Simulation summary

Task: estimate the PW91 result for TaTi3Si3Ge [Pm].
Answer: electronic density of states near the Fermi level (within about 0.2 eV) 0.592 states/eV per atom

Q: What does DFT (PBE) give for FePtPdNi [Cmmm] ((001)-plane biaxial strain: +0.75%)?
A: The electronic density of states near the Fermi level (within about 0.2 eV) is 1.014 states/eV per atom, the spin polarization near the Fermi level is -51.31 %, the largest local spin magnetic moment μ_spin is 3.044 μ_B, the strain energy per atom is 1.414 meV per atom and the average of the two in-plane principal stresses (tension taken as positive) is 2.471 GPa.

Q: What does DFT (r2SCAN) give for D019 YAl3 [P63/mmc] (-3.6% biaxial strain in the (0001) plane) (remark: doubtful)?
A: The electronic density of states near the Fermi level (within about 0.2 eV) is 0.414 states/eV per atom and the strain energy per atom is 27.17 meV per atom.

Task: estimate the DFT (LDA) result for BeFeNi2 [P4/mmm].
Answer: electronic density of states near the Fermi level (within about 0.2 eV) 0.580 states/eV per atom, spin polarization near the Fermi level -27.65 % and largest local spin magnetic moment μ_spin 2.455 μ_B

Q: What does rev-vdW-DF2 give for Li2AgAl [F-43m]?
A: The electronic density of states near the Fermi level (within about 0.2 eV) is 0.321 states/eV per atom and the average Fermi velocity is 10.07 10⁵ m/s.

Q: What does DFT (r2SCAN) give for B2NSb [P3m1]?
A: The electronic density of states near the Fermi level (within about 0.2 eV) is 0.213 states/eV per atom and the average Fermi velocity is 4.155 10⁵ m/s.

Task: estimate the DFT (PBEsol) result for W3Pt [Pm-3m] (on the lattice of Fe3Pt).
Answer: electronic density of states near the Fermi level (within about 0.2 eV) 0.599 states/eV per atom, average Fermi velocity 8.118 10⁵ m/s, orientationally averaged unscreened plasma frequency 9.654 eV and orientationally averaged ρλ figure of merit 4.739 10⁻¹⁶ Ω m²

Q: What does DFT (PBEsol) give for Ti2WGe6 [C222] (+1.5% biaxial strain in the (001) plane)?
A: The electronic density of states near the Fermi level (within about 0.2 eV) is 0.321 states/eV per atom, the strain energy per atom is 6.591 meV per atom and the average of the two in-plane principal stresses (tension taken as positive) is 4.595 GPa.

Task: estimate the WC result for Mg2PtGa [F-43m] (on the lattice of Li2PtGa).
Answer: electronic density of states near the Fermi level (within about 0.2 eV) 0.243 states/eV per atom and average Fermi velocity 10.25 10⁵ m/s

Task: estimate the DFT (PBEsol) result for rock-salt CdO (at 4 GPa).
Answer: electronic density of states near the Fermi level (within about 0.2 eV) 0.042 states/eV per atom

Task: estimate the PBEsol+U result for VNbO4 [Cmmm] (remark: doubtful: the cell isn't fully relaxed).
Answer: electronic density of states near the Fermi level (within about 0.2 eV) 0.386 states/eV per atom, spin polarization near the Fermi level 97.35 % and largest local spin magnetic moment μ_spin 1.870 μ_B

Task: estimate the AM05+U result for Pb2CuTlO5 [P4/mmm].
Answer: electronic density of states near the Fermi level (within about 0.2 eV) 0.426 states/eV per atom

Q: What does PBE+D3(BJ) give for VPtTe4 [P2/m]?
A: The electronic density of states near the Fermi level (within about 0.2 eV) is 0.580 states/eV per atom, the spin polarization near the Fermi level is 45.21 % and the largest local spin magnetic moment μ_spin is 1.611 μ_B.

Task: estimate the DFT (LDA) result for Mg3Pd3As4 [P-43m] (under uniaxial strain of +1.6% in the [111] direction).
Answer: electronic density of states near the Fermi level (within about 0.2 eV) 0.538 states/eV per atom

Q: What does rVV10 give for PbSiBi2 [R3m]?
A: The electronic density of states near the Fermi level (within about 0.2 eV) is 0.483 states/eV per atom and the average Fermi velocity is 6.523 10⁵ m/s.

Q: What does DFT (PBEsol) give for HfTiC2 [Pmmn]?
A: The electronic density of states near the Fermi level (within about 0.2 eV) is 0.148 states/eV per atom.

Task: estimate the DFT (PBEsol) result for HgAuAlO4 [R3m].
Answer: electronic density of states near the Fermi level (within about 0.2 eV) 0.310 states/eV per atom

Task: estimate the AM05 result for HfZr4C2N3 [Cm] ((001)-plane biaxial strain: -2.4%).
Answer: electronic density of states near the Fermi level (within about 0.2 eV) 0.242 states/eV per atom

Task: estimate the DFT (r2SCAN) result for HfTaSiO6 [Imm2].
Answer: electronic density of states near the Fermi level (within about 0.2 eV) 0.119 states/eV per atom

Task: estimate the DFT (PBE) result for Cu3Ni [Pm-3m].
Answer: electronic density of states near the Fermi level (within about 0.2 eV) 0.526 states/eV per atom

Q: What does DFT (PBE) give for CoPt3Ge4 [Pm] ((001)-plane biaxial strain: +1.5%) (remark: doubtful: the average over energy may be far from the value at the Fermi level itself, and can even change the other way)?
A: The electronic density of states near the Fermi level (within about 0.2 eV) is 0.366 states/eV per atom.

Q: What does r2SCAN+D3(BJ) give for Ag2CuSn [Pmm2] ((010)-plane biaxial strain: +3%)?
A: The electronic density of states near the Fermi level (within about 0.2 eV) is 0.277 states/eV per atom.

Q: What does DFT (PBEsol) give for AuBiTe2 [P3m1]?
A: The electronic density of states near the Fermi level (within about 0.2 eV) is 0.295 states/eV per atom and the average Fermi velocity is 4.578 10⁵ m/s.

Task: estimate the DFT (r2SCAN) result for MoZn3 [Pm-3m].
Answer: electronic density of states near the Fermi level (within about 0.2 eV) 0.215 states/eV per atom, shear modulus (VRH average) 88.06 GPa, Young's modulus E in the Hill approximation 221.8 GPa, C11 245.4 GPa, C12 107.8 GPa and C44 103.9 GPa